(101) surface of α-cristobalite SiO2 with a single-silanol density of 4.9 nm⁻², Hf atom (in C6H20GeHfN3O3; bonded to 3 N and O, and to O of the surface) of the adsorbed product of the step Ge-O-H* + Hf(NMe2)4 → Ge-O-Hf(NMe2)3* + HNMe2 (earlier: GeCl4 binds at O-H and loses Cl as HCl, then H2O replaces the grafted group's Cl with OH, releasing HCl (three times)), surface coverage 0.61 nm⁻²; r2SCAN ΔSCF on r2SCAN+rVV10 geometries (remark: its lab check passed, but had no case like this; its calibration, in a metal, may not carry over; the product may have lower forms; less sure for a transition metal in a compound); binding energy Eb of the hafnium 4f7/2 level with respect to the vacuum level of the surface without adsorbates (calibrated to one measured line): 20.82 eV
clean m-HfO2(-111), surface Hf atom (bonded to 6 O, and to O of the adsorbate; 1.1 Å below the adsorbate-free surface's top heavy atom) beside the adsorbed product of the step MoO2Cl2 → MoO2Cl* + Cl*, surface coverage 0.76 nm⁻²; r2SCAN ΔSCF on r2SCAN+rVV10 geometries (remark: its lab check passed, but had no case like this; its calibration, in a metal, may not carry over; the product may have lower forms; less sure for a transition metal in a compound); binding energy Eb of the hafnium 4f7/2 level with respect to the vacuum level of the surface without adsorbates (calibrated to one measured line): 21.46 eV
OH- and H-passivated Si(100)-2×1 (one of each per dimer, OH lining one side of the row and H the other), Hf atom (in C12H33HfN4; bonded to 4 N, and to O of the surface) of reacted Hf(NEtMe)4 (turned into C12H33HfN4 (with H from the slab, on O)), surface coverage 0.42 nm⁻²; r2SCAN ΔSCF on r2SCAN+rVV10 geometries (remark: its lab check passed, but had no case like this; its calibration, in a metal, may not carry over; other products may be lower; less sure, as electrons probably drifted into a level that the hole pulls down; less sure for a transition metal in a compound); binding energy Eb of the hafnium 4f7/2 level with respect to the vacuum level of the surface without adsorbates (calibrated to one measured line): 20.05 eV
(0001) surface of β-Si3N4 with NH2 and NH coverages of 6.0 and 6.0 nm⁻², Hf atom (in C6H18HfN3; bonded to 3 N, and to 2 N of the surface) of the adsorbed product of the step N-H* + HfCp(NMe2)3 → N-Hf(NMe2)3* + CpH, surface coverage 0.67 nm⁻²; PBEsol ΔSCF on r2SCAN+rVV10 geometries (remark: its lab check passed, but had no case like this; its calibration, in a metal, may not carry over; the product may have lower forms; less sure for a transition metal in a compound); binding energy Eb of the hafnium 4f7/2 level with respect to the vacuum level of the surface without adsorbates (calibrated to one measured line): 18.85 eV
clean W(110), Hf atom (bonded to 4 I, and to 4 W of the surface) of intact adsorbed HfI4, surface coverage 0.88 nm⁻²; PBEsol ΔSCF on r2SCAN+rVV10 geometries (remark: its lab check passed, but had no case like this; partly dissociated, with a bond stretched by over 18%; its calibration, in a metal, may not carry over; less sure for a transition metal in a compound); Hf 4f7/2 core-level binding energy relative to EF (calibrated against one experimental peak): 14.93 eV
Mo(110) with one threefold-site O atom per two top-layer Mo atoms (2×1 periodicity), Hf atom (in C11H13Hf; bonded to 11 C, and to 2 O of the surface) of reacted HfCp2Me2 (split into C11H13Hf (on O) and CH3 (on Mo)), surface coverage 0.89 nm⁻²; PBEsol ΔSCF on r2SCAN+rVV10 geometries (remark: its lab check passed, but had no case like this; its calibration, in a metal, may not carry over; other products may be lower; less sure for a transition metal in a compound); Hf 4f7/2 core-level binding energy relative to EF (calibrated against one experimental peak): 15.84 eV